Task: estimate the LAK on r²SCAN geometries result for heavily Mg-doped GaN (P6₃mc) at a doping level of 6.1×10²⁰ cm⁻³ (1.39% of Ga replaced) (periodic array of neutral dopants, at the undoped r2SCAN lattice, no spin-orbit coupling) (remark: not checked against measurements).
Answer: Fermi energy measured down from the top of the valence band in the dopant-free host with as many holes and a uniform neutralizing background 0.103 eV

Task: estimate the harmonic transition-state theory on rev-vdW-DF2 result for SiH3CH2CHCH2(ads) → CH2CHCH2(ads) + SiH3(ads) on mixed-terminated (Ni/Si) NiSi(111) (remark: this method missed its lab check on barriers; a much lower path may exist).
Answer: log10 k_fwd (s⁻¹) at 200 °C -2.6, log10 k_fwd (s⁻¹) at 300 °C 0.3, log10 k_fwd (s⁻¹) at 400 °C 2.3, log10 of the reverse rate constant in s⁻¹ at 300 °C, per site at unit coverages -8.7 and log10 of the reaction probability per incident gas molecule at 300 °C -3.6

Q: What does PBEsol give for rutile-structured TiO2 with 2 dysprosium substituted for titanium and 1 missing oxygen atom per 16 formula units (lowest arrangement found, stress-free, space group P1) (remark: not checked against measurements; the rutile cell is partly reconstructed; the rutile cell can't hold a distortion that may lower it)?
A: The frequency of the lowest optical mode at Γ in the 47-atom cell without LO-TO splitting is 43 cm^-1 and the ω_max(Γ) (optical modes, 47-atom cell, no LO-TO splitting) is 831 cm^-1.

Task: estimate the scalar-relativistic r²SCAN result for a free pair of neutral calcium and bromine atoms (lowest electronic state found, the interaction energy over the bare nuclei's repulsion) (remark: not checked against measurements).
Answer: interatomic screening function at 1.2 Å separation 0.00690, interatomic screening function at 1.3 Å separation 0.00516, interatomic screening function at 1.4 Å separation 0.00380, interatomic screening function at 1.5 Å separation 0.00269, interatomic screening function at 1.6 Å separation 0.00180 and interatomic screening function at 1.8 Å separation 0.000533

Task: estimate the r²SCAN on r²SCAN+rVV10 geometries result for a surface Ni atom (bonded to 6 Al and 4 Ni, and to C of the adsorbate; level with the adsorbate-free surface's top heavy atom; one of 2 alike) beside intact adsorbed Cr(CO)6 on clean NiAl(110) surface (coverage 1.08 per nm²) (remark: at best metastable, as a reacted form is lower).
Answer: ground-state Bader charge of Ni -1.21 e and Bader charge of Ni with the core hole (hole charge included) -0.56 e

Q: What does DD-r²SCAN give for the (H_i–H_i) defect complex in theta-Al2O3 [C2/m] (in its lowest form at each charge) (remark: not checked against measurements)?
A: The relaxation volume of the defect with charge 0 is 6.0 Å^3, the slope of the defect formation energy versus biaxial strain in the (001) plane (tensile positive) for charge state 0 is -131 meV/% and the strain coefficient of the formation energy for uniaxial stress along [100], tension positive, charge state q = 0 is -73 meV/%.

Task: estimate the r²SCAN on HSE06 geometries result for P_Si in HfSiO4 [I41/amd] (charge -2, spin 1/2, about C1 symmetry, nucleus: O with 1 P at 1.80 Å and 2 Hf at 2.03 to 2.08 Å, 1.8 Å from the atom with the most spin) (remark: this charge is never the stable one).
Answer: Voronoi atomic spin population ρ 0.124 electrons

Task: estimate the ωB97X-D3(BJ) result for gaseous YHCl2⁺ (doublet, cation of: dichlorohydridoyttrium).
Answer: Hirshfeld partial charge on yttrium 1.16 e, Hirshfeld partial charge on hydrogen 0.17 e, Hirshfeld charge per Cl atom -0.16 e, Hirshfeld ρ_s(Y) 0.18, Hirshfeld ρ_s(H) 0.82 and Hirshfeld atomic spin population of each Cl 0.00

Q: What does PBE0-D3(BJ)//ωB97X-D3(BJ) give for dissociative electron attachment to gas-phase GeH2(NH2) yielding H⁻ and GeH(NH2) (remark: not checked against measurements)?
A: The thermochemical onset at 0 K is 1.14 eV.

Q: What does ωB97M-V//ωB97X-D3(BJ) give for the gas-phase ion-pair formation e⁻ + TeMe(SiH3) → TeMe⁻ + SiH3⁺ + e⁻ (remark: not checked against measurements)?
A: The thermochemical onset at 0 K is 8.94 eV.

Task: estimate the HSE06 result for the (O_i–H_i) defect complex in InGaZnO4 [P2/m] (Ga and Zn ordered in rows, charge 0, spin 1/2, about C1 symmetry, nucleus: O with 1 Ga at 1.82 Å and 2 Zn at 2.05 to 2.20 Å, with the most spin) (remark: this charge is never the stable one).
Answer: PAW-sphere p spin population of the atom 0.575 electrons

Task: estimate the binary-encounter-Bethe (BEB) theory on Hartree-Fock orbitals with an ωB97M-V threshold result for gaseous SiMe2(SiMe3) (name: dimethyl(trimethylsilyl)silicon) (remark: not checked against measurements).
Answer: k_ion (Maxwellian electrons, k_BT = 2 eV) 1.1e-15 m³/s, k_ion (Maxwellian electrons, k_BT = 3 eV) 6.3e-15 m³/s, k_ion (Maxwellian electrons, k_BT = 5 eV) 3.4e-14 m³/s and k_ion (Maxwellian electrons, k_BT = 10 eV) 1.6e-13 m³/s

Q: What does scalar-relativistic PBE0 give for a free pair of neutral zinc and iodine atoms (lowest electronic state found, classical scattering by the repulsive part of the potential, by centre-of-mass energy) (remark: not checked against measurements)?
A: The σ_m at 100 eV is 4.51 Å², the σ_m at 300 eV is 2.88 Å², the σ_m at 1000 eV is 1.62 Å² and the σ_m at 3000 eV is 0.848 Å².

Q: What does HSE06 on r²SCAN geometries give for a Ga atom (neighbours O at 1.82, 1.84, 1.89 and 1.91 Å; H at 1.79 Å; nearest metal Ga at 3.05 Å; 1.79 Å from the defect) at interstitial H (charge 0; as H on metal; nearest metals Ga at 1.8 Å, Ga at 2.5 Å, Ga at 2.5 Å, Ga at 2.8 Å and Ga at 3.0 Å) in glassy Ga2O3 (remark: a learned potential made the glass; this form is never the stable one in HSE06)?
A: The local s spin magnetization inside the PAW sphere is -0.011 electrons, the atomic p spin population (PAW sphere) is 0.001 electrons and the atomic d spin population ρ_d within the PAW radius is 0.026 electrons.

Task: estimate the r2SCAN result for an O atom (bonded to 3 In and 1 Ga at 1.87 to 2.27 Å) in In-Ga-Zn oxide (amorphous, 3:2:1 metal atomic ratio) (defect-free, quenched sample 1) (remark: such values missed their lab check; a learned potential made the glass; the sign means little, as η is near 1).
Answer: oxygen-17 quadrupolar coupling C_Q -3.31 MHz and electric-field-gradient (EFG) asymmetry η 0.97

Task: estimate the harmonic transition-state theory on optB88-vdW//rev-vdW-DF2 result for the reaction Al(iPr-amd)Cl2* → Al(iPr-amd)Cl* + Cl* on Al-terminated θ-CuAl2(001) (iPr-amd: N,N'-diisopropylacetamidinate) (remark: the same calculation in rev-vdW-DF2 missed its lab check on barriers).
Answer: log10 k_fwd (s⁻¹) at 200 °C 10.5, log10 k_fwd (s⁻¹) at 300 °C 11.0, log10 k_fwd (s⁻¹) at 400 °C 11.4, log10 of the reverse rate constant in s⁻¹ at 300 °C, per site at unit coverages 6.6 and log10 of the reaction probability per incident gas molecule at 300 °C 0.0